Computed values

r2SCAN+rVV10 predicts that the reaction C2H3O2* + H2O → AcOH + OH* at a full inhibitor layer of acetic acid (bound by AcOH + OH* → C2H3O2* + H2O; 3.9 per nm²) on a-Ta2O5 slab with 4.7 surface OH per nm² (1.27 nm² periodic slab model) (remark: one patch of a glass that a learned potential made; the reference surface relaxed to a lower form; the slab has a lower form) has a Bader net atomic charge of the reacting Ta at the saddle point of 3.08 e, a Bader net atomic charge of the reacting C at the saddle point of 1.68 e and a Bader net atomic charge of the reacting H at the saddle point of 0.65 e.